| crystal | space group | functional | remark | mean electron effective mass [electron masses] |
|---|---|---|---|---|
| BaPb2Zn3O6 | C2, monoclinic | GGA-PBE | doubtful | 1.67 |
| YScGa2O6 | R3, rhombohedral | r²SCAN | - | 0.42 |